Computed values

| Formula | Symmetry | Case | Functional | Remark | Result | experiment |
|---|---|---|---|---|---|---|
| InGa2AlP4 | P-42m | - | SOGGA11 | - | elastic Debye temperature 361.7 K | - |
| Cs2Na2HfSe4 | C222 | on the lattice of Cs2Ag2HfSe4 | DFT (r2SCAN) | - | mean distance to the nearest neighbour 2.810 Å; mean distance from the Na site to its 4 nearest neighbours 2.738 Å | - |
| K2Na2PoS | P4/nmm | - | PET-MAD-S 1.6+D3(BJ) (machine-learned potential) | - | elastic constant C44 9.69 GPa; Poisson's ratio (Hill average) 0.280; longitudinal speed of sound in a polycrystal 3.299 km/s; transverse speed of sound in a polycrystal 1.825 km/s; elastic Debye temperature 194.8 K | - |
| Ta2PtSiGe | I4/m | - | r²SCAN+SOC | - | density of states within about 0.4 eV of the Fermi level 0.481 states/eV per atom | - |
| C6H4S4 | P-1 | at 1.5 GPa | r²SCAN+D3(BJ) | - | longest distance from C to its first shell of neighbours 1.351 Å; change in volume -8.974 % | - |
| Hf2TaMn3 | R-3m | - | HSE03 | - | density of states within about 0.2 eV of the Fermi level 0.712 states/eV per atom; spin polarisation near the Fermi level -15.78 %; largest spin moment on one atom 3.845 μB | - |
| CoPd4In | Cmmm | - | PET-OMat-S (machine-learned potential) | - | lowest optical phonon at the zone centre (negative if imaginary) 112.5 cm⁻¹ | - |
| SnSi2O6 | C222 | +1.2% biaxial strain in the (001) plane | rev-vdW-DF2 | doubtful | hole mass (harmonic mean over directions) 3.024 m_e | - |
| Mg3Al2SiO8 | Cm | +1% biaxial strain in the (010) plane | mBJ | - | theoretical smallest direct gap 5.723 eV | - |
| YHfPt6 | Amm2 | - | DFT (r2SCAN) | - | volume 16.6 Å³ per atom | - |
| Li4CdN2 | C2/m | -1.2% biaxial strain in the (0001) plane | DFT (r2SCAN) | - | longest distance from Li to its first shell of neighbours 2.453 Å; strain normal to the (0001) plane 0.285 % | - |
| LiCu3ZrTe4 | P-43m | - | DFT (r2SCAN) | - | electron effective mass 0.95 electron masses | - |
| SrAu2Ga2 | Fddd | - | PET-OMat-S (machine-learned potential) | without LO-TO splitting | highest zone-center phonon 206 cm⁻¹ | - |
| NbO2 | Pbca | - | DFT (r2SCAN) | - | density 6.418 g/cm³; mean distance to the nearest neighbour 2.055 Å; lattice constant a 4.984 Å; lattice constant b 5.289 Å; lattice constant c 9.808 Å; shortest distance from Nb to another atom 2.028 Å | NbO2 (I41/a): density 5.9 g/cm³ (X-ray) |
| LaGaAsBi | C2221 | - | r²SCAN-L | doubtful | density of states within about 0.2 eV of the Fermi level 0.038 states/eV per atom | - |
| Ge2Sb2Se5 | P3m1 | - | r²SCAN+rVV10 | - | formation energy -0.18 eV per atom | - |